DFT results

Compound	System	Functional	Remark	Lowest principal value of the elastic dipole (positive if it expands the crystal) (charge +1, Fermi level at the valence band top) [eV]	Middle principal value of the elastic dipole (positive if it expands the crystal) (charge +1, Fermi level at the valence band top) [eV]	Highest principal value of the elastic dipole (positive if it expands the crystal) (charge +1, Fermi level at the valence band top) [eV]
alpha-GaN	molybdenum-for-gallium substitution, ground-state configuration in each charge state	DFT (r2SCAN)	not checked against measurements	2.4	8.2	8.2